Calculated properties

## BeCd2ZnSe4 in Pm, -0.75% biaxial strain in the (100) plane
PBE results
mean electron mass: 0.11 m_e

## β-ZrNCl, ε_biax = -1.5% in the (0001) plane
rev-vdW-DF2 results
mean electron mass: 0.82 m_e

## MgCdZn4O6 in P3m1
PBEsol results
mean electron mass: 0.15 m_e

## TlNa3F6 in Fm-3m
AM05 results
mean electron mass: 0.64 m_e

## Ti2HfBa3O9 in Pmm2, ε_biax = -2.4% in the (100) plane
r²SCAN results
mean electron mass: 1.33 m_e

## AlYN2 in P4/mmm
rSCAN results
mean electron mass: 0.13 m_e

## pyrochlore Ta2Cd2O7
PBE results
mean electron mass: 0.31 m_e

## RbBe2BO3F2 in R32
PBEsol results
mean electron mass: 0.54 m_e

## Sc2CdO4 in I-4, at 4 gigapascals
PBEsol results
mean electron mass: 0.58 m_e

## Y2BeAs2Te in P-6m2
r²SCAN results
mean electron mass: 0.57 m_e

## ordered Sn0.5Si0.5C in P63mc, uniaxially strained by -1.5% along [11-20]
LDA results
mean electron mass: 0.36 m_e

## ZrSi2O6 in C222, +4.5% shear strain between [001] and [100]
PBE results
mean electron mass: 0.66 m_e